DFT results

formula & space group & case & functional & mean surface energy [J/m²] & mean tensile surface stress averaged over directions [N/m] \\
\hline
LaZn2AlGe & P4/nmm & (001) surface, ending in half a plane of La over Zn and, on the other side, ending in half a plane of La over Ge & r²SCAN & 1.30 & 0.9 \\
InSb₂S₄F & C2/m & (001) face, SbS-terminated, with S beneath and, on the other side, S-terminated, with In beneath & r2SCAN+rVV10 & 0.33 & 0.2 \\